{"compound": "underdense amorphous InGaZnO4 of density 5.24 g/cm³", "system": "Zn atom (bonded to 4 O; 3.99 Å from the defect) at interstitial H (charge -1; as a hydroxyl; nearest metals Zn at 2.6 Å, In at 2.7 Å, In at 2.7 Å, Ga at 3.0 Å and Ga at 3.3 Å)", "method": "r²SCAN", "remark": "such values missed their lab check; a learned potential made the glass; metals trap two of the electrons, and in HSE06 such forms are almost never as stable as charge +1; includes a lasting rearrangement of the glass", "⁶⁷Zn NQCC (C_Q) [MHz]": -22.8, "electric-field-gradient (EFG) asymmetry η": 0.32}